Simulation summary

Crystal	Space group	Case	Functional	Result
Cu4Sc3Sn2	P31m	-	r2SCAN+SOC	density of states within about 0.4 eV of the Fermi level 0.546 states/eV per atom
K4O5Rh	I4	neutral Cu interstitial (Cu_i), simulation box of 30 atoms	PBEsol	net spin moment of the cell 8 μB; largest spin moment on one atom 1.134 μB